Relaxed structures from a DFT study of Sb on Ge's site next to a vacancy of Ge in Ge (Fd-3m); at the measured lattice

They can include metastable forms, forms that only their symmetry keeps from distorting, and reference structures, such as a clean host or a free molecule. Many lattices were held, and may come from another functional. Learned potentials proposed many of the starting structures, and made any amorphous part.

A supercell with the defect (214 Ge and 1 Sb atoms, net moment 1 μB), relaxed in HSE06:
215
Lattice="-16.9712 0.0001 0 -0.0001 16.9732 0 0 0 -16.9735" pbc="T T T"
Ge -16.259 0.698 -16.276
Ge -10.6 0.705 -16.265
Ge -4.948 0.715 -16.266
Ge -13.43 3.536 -16.272
Ge -7.774 3.543 -16.263
Ge -2.114 3.54 -16.261
Ge -16.258 6.361 -16.268
Ge -10.601 6.37 -16.264
Ge -4.938 6.373 -16.251
Ge -13.442 9.19 -16.261
Ge -2.117 9.189 -16.255
Ge -16.268 12.017 -16.26
Ge -10.606 12.015 -16.264
Ge -4.947 12.015 -16.256
Ge -13.434 14.843 -16.268
Ge -7.777 14.848 -16.26
Ge -2.122 14.844 -16.263
Ge -7.73 9.193 -16.218
Ge -12.013 2.123 -14.855
Ge -0.702 2.107 -14.866
Ge -14.845 4.946 -14.856
Ge -9.184 4.955 -14.851
Ge -12.017 7.779 -14.852
Ge -12.02 13.429 -14.85
Ge -14.844 16.265 -14.858
Ge -3.535 16.269 -14.859
Ge -6.361 2.127 -14.849
Ge -3.531 4.952 -14.842
Ge -6.279 7.787 -14.769
Ge -0.7 7.766 -14.845
Ge -14.858 10.607 -14.844
Ge -9.186 10.602 -14.846
Ge -3.525 10.6 -14.83
Ge -6.358 13.433 -14.848
Ge -0.704 13.434 -14.843
Ge -9.188 16.263 -14.847
Ge -16.243 3.497 -13.459
Ge -13.425 0.698 -13.443
Ge -7.78 0.714 -13.434
Ge -2.119 0.703 -13.443
Ge -10.601 3.541 -13.436
Ge -4.943 3.538 -13.432
Ge -13.435 6.361 -13.443
Ge -7.763 6.373 -13.426
Ge -2.103 6.359 -13.406
Ge -16.284 9.189 -13.417
Ge -10.607 9.189 -13.431
Ge -13.442 12.017 -13.434
Ge -7.768 12.012 -13.435
Ge -2.117 12.009 -13.413
Ge -10.604 14.843 -13.436
Ge -16.262 14.854 -13.44
Ge -4.951 14.861 -13.44
Ge -4.791 9.172 -13.285
Ge -0.668 4.905 -12.059
Ge -14.835 2.107 -12.028
Ge -9.188 2.131 -12.022
Ge -3.528 2.118 -12.022
Ge -12.017 4.955 -12.027
Ge -6.336 4.97 -12.017
Ge -14.856 7.766 -12.03
Ge -9.186 7.783 -12.02
Ge -0.776 10.534 -11.954
Ge -12.026 10.602 -12.022
Ge -6.338 10.602 -12.012
Ge -14.859 13.434 -12.026
Ge -9.187 13.428 -12.019
Ge -3.538 13.447 -12.026
Ge -12.016 16.26 -12.022
Ge -6.366 16.272 -12.021
Ge -0.704 16.267 -12.027
Ge -3.21 7.831 -11.768
Ge -16.259 0.703 -10.611
Ge -10.61 0.715 -10.61
Ge -4.954 0.712 -10.608
Ge -13.44 3.539 -10.616
Ge -7.768 3.547 -10.604
Ge -2.116 3.539 -10.613
Ge -16.294 6.36 -10.623
Ge -10.605 6.37 -10.61
Ge -4.879 6.396 -10.613
Ge -13.447 9.19 -10.613
Ge -7.768 9.193 -10.605
Ge -16.289 12.008 -10.613
Ge -10.609 12.014 -10.608
Ge -4.992 12.085 -10.602
Ge -13.439 14.844 -10.608
Ge -7.788 14.86 -10.61
Ge -2.124 14.858 -10.606
Ge -0.965 7.835 -9.526
Sb -3.296 10.438 -9.437
Ge -12.023 2.131 -9.195
Ge -6.371 2.119 -9.192
Ge -0.707 2.118 -9.202
Ge -3.548 4.928 -9.181
Ge -14.858 4.952 -9.198
Ge -9.189 4.958 -9.196
Ge -12.025 7.782 -9.202
Ge -6.346 7.771 -9.199
Ge -14.872 10.6 -9.204
Ge -9.189 10.604 -9.197
Ge -12.026 13.429 -9.197
Ge -0.704 13.447 -9.192
Ge -6.385 13.469 -9.169
Ge -14.843 16.269 -9.195
Ge -9.202 16.27 -9.192
Ge -3.537 16.275 -9.193
Ge -2.114 6.397 -7.852
Ge -16.417 9.171 -7.939
Ge -13.436 0.715 -7.782
Ge -7.788 0.709 -7.778
Ge -2.122 0.712 -7.775
Ge -16.269 3.538 -7.786
Ge -10.61 3.545 -7.782
Ge -4.959 3.521 -7.77
Ge -13.45 6.373 -7.791
Ge -7.771 6.365 -7.782
Ge -10.61 9.19 -7.785
Ge -4.955 9.196 -7.774
Ge -13.445 12.015 -7.782
Ge -7.787 12.023 -7.776
Ge -10.616 14.849 -7.779
Ge -16.261 14.861 -7.779
Ge -4.96 14.875 -7.77
Ge -2.128 12.083 -7.739
Ge -14.933 7.788 -6.451
Ge -14.853 2.127 -6.369
Ge -9.197 2.129 -6.364
Ge -3.537 2.118 -6.358
Ge -6.363 4.948 -6.365
Ge -12.026 4.959 -6.369
Ge -0.713 4.97 -6.393
Ge -9.188 7.783 -6.372
Ge -3.529 7.77 -6.385
Ge -12.027 10.604 -6.372
Ge -6.363 10.618 -6.367
Ge -0.719 10.6 -6.393
Ge -14.854 13.433 -6.371
Ge -9.2 13.437 -6.362
Ge -12.029 16.267 -6.367
Ge -6.374 16.277 -6.355
Ge -0.709 16.271 -6.364
Ge -3.56 13.467 -6.345
Ge -16.267 0.713 -4.95
Ge -10.614 0.71 -4.952
Ge -13.438 3.542 -4.956
Ge -2.125 3.547 -4.961
Ge -16.274 6.373 -4.966
Ge -10.608 6.371 -4.956
Ge -4.947 6.365 -4.958
Ge -13.484 9.193 -4.998
Ge -7.776 9.197 -4.953
Ge -2.125 9.192 -4.961
Ge -16.267 12.012 -4.962
Ge -13.442 14.848 -4.952
Ge -4.951 0.709 -4.941
Ge -7.782 3.541 -4.947
Ge -10.615 12.019 -4.948
Ge -4.953 12.023 -4.942
Ge -7.785 14.851 -4.944
Ge -2.12 14.858 -4.942
Ge -12.038 7.78 -3.557
Ge -12.023 2.127 -3.541
Ge -6.365 2.129 -3.531
Ge -0.708 2.13 -3.541
Ge -14.85 4.955 -3.545
Ge -9.193 4.959 -3.536
Ge -3.534 4.958 -3.54
Ge -6.357 7.783 -3.541
Ge -0.71 7.783 -3.544
Ge -14.856 10.602 -3.543
Ge -9.194 10.604 -3.535
Ge -3.533 10.604 -3.54
Ge -12.028 13.434 -3.536
Ge -6.367 13.437 -3.528
Ge -0.711 13.428 -3.542
Ge -14.855 16.263 -3.541
Ge -9.197 16.271 -3.532
Ge -3.538 16.269 -3.527
Ge -13.437 0.705 -2.129
Ge -7.777 0.71 -2.115
Ge -2.12 0.714 -2.118
Ge -16.265 3.541 -2.128
Ge -10.604 3.54 -2.124
Ge -4.947 3.545 -2.119
Ge -13.437 6.369 -2.128
Ge -7.773 6.371 -2.12
Ge -2.12 6.369 -2.124
Ge -16.27 9.189 -2.122
Ge -10.612 9.195 -2.117
Ge -4.945 9.19 -2.119
Ge -13.438 12.015 -2.123
Ge -7.781 12.019 -2.113
Ge -2.122 12.014 -2.12
Ge -16.265 14.843 -2.125
Ge -10.61 14.848 -2.119
Ge -4.951 14.849 -2.113
Ge -14.847 2.123 -0.716
Ge -9.188 2.127 -0.705
Ge -3.534 2.131 -0.706
Ge -12.016 4.954 -0.713
Ge -6.36 4.958 -0.702
Ge -0.703 4.955 -0.712
Ge -14.849 7.779 -0.712
Ge -9.172 7.78 -0.69
Ge -3.528 7.782 -0.704
Ge -12.025 10.603 -0.704
Ge -6.357 10.605 -0.702
Ge -0.708 10.602 -0.702
Ge -14.851 13.429 -0.708
Ge -9.194 13.434 -0.701
Ge -3.533 13.429 -0.703
Ge -12.02 16.265 -0.709
Ge -6.363 16.267 -0.7
Ge -0.708 16.26 -0.712
